Simulation summary

the InP model cluster In(OH)<sub>2</sub>(H<sub>2</sub>O)-PH<sub>2</sub> at the second intermediate of its indium–phosphorus bond cleavage by H<sub>2</sub>SO<sub>4</sub> in aqueous medium (3 further explicit waters, etchant at 1 mol/L, its parts already together, a path on which the metal first binds the new group; at this point: with the bond whole and a new group other than water on the metal) was studied in B3LYP-D4/C-PCM, where its length of the In–P bond to the leaving group equals 2.646 Å.

Within B3LYP-D4/C-PCM, the InP model cluster In(OH)<sub>2</sub>(H<sub>2</sub>O)-PH<sub>2</sub> at the second transition state of its indium–phosphorus bond scission by H<sub>2</sub>SO<sub>4</sub> in aqueous medium (3 further explicit waters, etchant at 1 mol/L, its parts already together, a path on which the metal first binds the new group; at this point: 2 H transfers) is found to have a length of the In–P bond to the leaving group of 2.567 Å and an abs(ν<sub>imag</sub>) of 1130 cm-1.

Within B3LYP-D4/C-PCM, the second intermediate in the aqueous oxidation of the In-P bond of In(OH)2(H2O)-PH2 (a cluster model of InP) by H2O2 (3 further explicit waters, etchant at 1 mol/L, multistep oxidation; at this point: with the bond whole and no new group other than water on the metal after the oxidant has split) is found to have a length of the In–P bond to the leaving group of 2.557 Å.

Within B3LYP-D4/C-PCM, the InP model cluster In(OH)<sub>2</sub>(H<sub>2</sub>O)-PH<sub>2</sub> at the second intermediate of its indium–phosphorus bond cleavage by HCl in aqueous medium (3 further explicit waters, etchant at 1 mol/L, its parts already together, a path on which the metal first binds the new group; at this point: with the bond whole and a new group other than water on the metal) is found to have a length of the In–P bond to the leaving group of 2.762 Å, a new In–Cl bond length of 2.512 Å and a new bond–leaving group bond angle of 93 degrees.

the fourth transition state in the aqueous cleavage of the In-P bond of In(OH)2(H2O)-PH2 (a cluster model of InP) by acetic acid (3 further explicit waters, etchant at 1 mol/L, a path on which the metal first binds the new group; at this point: In-P breaks) was studied in B3LYP-D4/C-PCM, where its length of the In–P bond to the leaving group equals 3.770 Å and its abs(ν<sub>imag</sub>) equals 42 cm-1.

Within B3LYP-D4/C-PCM, the second transition state in the aqueous oxidation of the In-P bond of In(OH)2(H2O)-PH2 (a cluster model of InP) by H2O2 (3 further explicit waters, etchant at 1 mol/L, multistep oxidation; at this point: 2 H transfers) is found to have a length of the In–P bond to the leaving group of 2.571 Å and an abs(ν<sub>imag</sub>) of 595 cm-1.

the third transition state in the aqueous oxidation of the In-P bond of In(OH)2(H2O)-PH2 (a cluster model of InP) by H2O2 (3 further explicit waters, etchant at 1 mol/L, multistep oxidation; at this point: In-O forms) was studied in B3LYP-D4/C-PCM, where its length of the In–P bond to the leaving group equals 2.534 Å, its abs(ν<sub>imag</sub>) equals 65 cm-1, its length of the forming In–O bond equals 3.051 Å and its forming bond–leaving group bond angle equals 86 degrees.

Within B3LYP-D4/C-PCM, the third TS of the aqueous InCl<sub>2</sub>(H<sub>2</sub>O)-PH<sub>2</sub> + H<sub>3</sub>PO<sub>4</sub> reaction (In-P bond-breaking pathway, cluster model of InP) (3 further explicit waters, etchant at 1 mol/L, a path on which the metal first binds the new group; at this point: In-P breaks) is found to have a length of the In–P bond to the leaving group of 3.782 Å and an abs(ν<sub>imag</sub>) of 49 cm-1.